DFT results

[PBEsol] ZrTi₂ in P6/mmm: volume = 18.6 Å³ per atom